DFT results

* D0a TaNi$_3$ (001)/trigonal Se (10$\bar{1}$0) junction: r²SCAN+rVV10 minimum distance across the interface d$_{min}$ 2.27 Å, interfacial dipole -0.03 eV
* triclinic In$_4$Sn$_3$O$_{12}$ (001) covered by hexagonal Ti$_2$AlC (0001): r²SCAN+rVV10 with HSE06 band edges (remark: this method failed a lab check: a barrier's change between two metals on one substrate) Φ$_{Bn}$ -0.71 eV, Φ$_{Bp}$ 3.49 eV